DFT results

According to MACE-MPA-0 (machine-learned potential), W₃Ta (Immm) has a softest optical mode frequency at q = 0 (negative if unstable) of 147.1 cm^-1.
At the HSE06 level, a (100) slab of Ga₂BaGe₂ (I4/mmm) (4.5 Å thick film) shows a computed electronic band gap of 0.00 eV.
At the PBEsol+DMFT level, an isolated sheet of CrLiBr₄ shows a max. long-lived d moment (PM state) of 3.164 Bohr magnetons and a maximum equal-time d-shell moment of 3.333 Bohr magnetons.
According to r2SCAN+SOC, a neutral Ta vacancy (site 2 of 3) in Ta7Nb9 (Pm-3m) (32-atom cell, Nb-rich) (remark: doubtful: it includes the strain energy of another functional's geometry) has an E_form of 2.35 eV.